Crystal; Space group; Functional; Remark; Formation energy referenced to the C2/m phases of Y2Sc3N5 and In2Sc3N5 [meV per atom]
YInSc3N5; Cm, no. 8; r2SCAN; doubtful: it includes the strain energy of another functional's geometry; -2.485